Simulation summary

cleavage of fluorine from surface-bound TiF4, with TiF3 and F both staying adsorbed, on C54-TiSi2(111) terminated by silicon by rev-vdW-DF2 (remark: this method puts whole depositions too far uphill) -> reaction energy with each species adsorbed separately -0.17 eV
amorphous HfO2 with 6.7 OH per nm², MoCl5 adsorbed on a full inhibitor layer of aniline (bound by aniline + OH* → C6H6N* + H2O; 4.2 per nm²), less one molecule per cell,, 1.19 nm² cell, gas at 10 Pa by transition-state theory on r2SCAN+rVV10 (remark: not checked against measurements; one patch of a glass that a learned potential made; with estimated vibrations) -> common logarithm of the fraction of sites occupied by the intact molecule at equilibrium at 400 °C, disregarding reactions -1.6
reaction RuCl2(CO)3* + Al* → RuCl(CO)3* + AlCl* on the Ru(0001) surface by r2SCAN+rVV10//rev-vdW-DF2 (remark: the same calculation in rev-vdW-DF2 missed its lab check) -> barrier height from the separately adsorbed reactants 0.33 eV
α-cristobalite SiO2 (101) with a trimethylsiloxy grafting density of 2.4 nm⁻² and a surface OH density of 2.4 nm⁻², surface O atom (bonded to H and Si, and to Hf of the adsorbate; 3.4 Å below the adsorbate-free surface's top heavy atom) beside intact adsorbed HfCl4, coverage 0.61 per nm² by PBEsol ΔSCF on r2SCAN+rVV10 geometries (remark: its lab check passed, but had no case like this; one of several forms of this termination) -> EB(O 1s) (adsorbate-free surface E_vac = 0, calibrated to one experimental line) 538.74 eV, O 1s BE shift from the substrate signal 1.52 eV
non-crystalline In–Ga–Zn oxide with [In]:[Ga]:[Zn] = 1:1:4, O atom (bonded to 3 In and 1 Zn; 3.90 Å from the defect) at interstitial H (charge -1; as a hydroxyl; nearest metals Ga at 2.5 Å, Zn at 2.7 Å, In at 2.8 Å, Ga at 3.4 Å and Zn at 3.6 Å) by r2SCAN (remark: not checked against measurements; a learned potential made the glass; metals trap two of the electrons, and in HSE06 such forms are almost never as stable as charge +1; includes a lasting rearrangement of the glass; without the cell's charged background, about 0.2 eV higher per unit of positive charge; with the core hole its sign may differ) -> initial-state O 1s core-level shift (CLS) from the mean O binding energy in the defect-free film -0.05 eV, initial-state O 1s core-level binding energy shift relative to the same atom in the defect-free structure 0.26 eV
cerium-doped Hf0.5Zr0.5O2 in the polar Pca2_1 phase, Ce on 3.12% of cation sites, stress-free, one quasi-random Zr16Hf15CeO64 cell, uniform polarization reversal with the polar and spacer layers swapping roles by r2SCAN+rVV10 (remark: another path to the same state is lower) -> transition-state cell volume normalized per cation site 36.04 Å³, calculated VBM–CBM gap (at the transition state) 2.56 eV
amorphous Al2O3 with 7.2×10¹⁴ OH/cm², reaction Mo(CO)6 → Mo(CO)5* + CO at a full inhibitor layer of iodoethane (bound by EtI + H* → C2H5* + HI; 4.5 per nm²), 1.11 nm² cell by ωB97M-V//r2SCAN+rVV10 (remark: not checked against measurements; one patch of a glass that a learned potential made; the slab has a lower form) -> final-state energy with products adsorbed, relative to reactants at infinite separation 1.12 eV, reaction energy between isolated reactants and isolated products 1.14 eV
amorphous InGaZnO4 of low density (5.53 g/cm³), O atom (bonded to 1 In and 2 Ga; 2.86 Å from the defect) at interstitial H (charge -1; as a hydroxyl; nearest metals In at 2.6 Å, Ga at 2.6 Å, Ga at 3.1 Å, In at 3.3 Å and Ga at 3.4 Å) by HSE06 on r2SCAN geometries (remark: such values missed their lab check; a learned potential made the glass; metals trap two of the electrons, and in HSE06 such forms are almost never as stable as charge +1) -> C_Q(¹⁷O) 6.25 MHz
γ-InSe (R3m), interstitial Mg, in the growth that favours it most, with chemical potentials relative to the elements of -1.64 eV for Mg by r2SCAN+rVV10 with HSE06 band edges (remark: a lower state may be missing; not checked against measurements) -> E_f(q = +2, EF = E_VBM) -0.19 eV, defect formation energy at mid-gap 0.96 eV
isolated neutral K–Co diatomic system, lowest electronic state found, head-on collision, by centre-of-mass energy by scalar-relativistic PBE0 (remark: not checked against measurements) -> turning-point distance for a collision energy of 1 eV 1.923 Å, turning-point distance for a collision energy of 3 eV 1.684 Å, turning-point distance for a collision energy of 10 eV 1.404 Å, turning-point distance for a collision energy of 30 eV 1.161 Å, turning-point distance for a collision energy of 100 eV 0.899 Å, turning-point distance for a collision energy of 300 eV 0.693 Å
the reaction Ti(CH3CH(CH3)O)2* → Ti(CH3CH(CH3)O)(CH3C(CH3)O)* + H* on Al-terminated Al3Ti(110) by rev-vdW-DF2 (remark: this method puts whole depositions too far uphill; the program warned about an electronic state) -> reaction energy with each species adsorbed separately 0.65 eV
an isolated pair of neutral Cu and La atoms, lowest electronic state found, spin-unrestricted by scalar-relativistic r2SCAN -> ⟨S**2⟩ at r = 0.3 Å 1.00, ⟨S**2⟩ at r = 0.35 Å 1.00, ⟨S**2⟩ at r = 0.4 Å 1.01, ⟨S**2⟩ at r = 0.45 Å 6.00, ⟨S**2⟩ at r = 0.5 Å 6.01, ⟨S**2⟩ at r = 0.6 Å 6.01